Computed values

GGA-PBEsol gives Fe2RuScO6 (#146) ([0001], [11-20] shear strain component = +2.25%) (remark: doubtful) an electronic DOS in a window of about ±0.2 eV centered on the Fermi energy of 0.391 states/eV per atom and a spin polarization around the Fermi energy of -65.84 %.

GGA-PBE predicts that ditantalum silicide (#225) has an electronic DOS in a window of about ±0.2 eV centered on the Fermi energy of 0.659 states/eV per atom, a mean carrier speed at the Fermi energy of 5.525 10⁵ m/s, an arithmetic mean of the Voigt and Reuss shear moduli of 31.41 GPa and a Hill-averaged Young's modulus of 88.83 GPa.